First-principles data

1. monoclinic MnCoPt2Ni2 in No. 10: LDA electronic DOS in a window of about ±0.2 eV centered on the Fermi energy 1.312 states/eV per atom, spin polarization around the Fermi energy -5.39 %, maximum atom-resolved spin moment 3.347 Bohr magnetons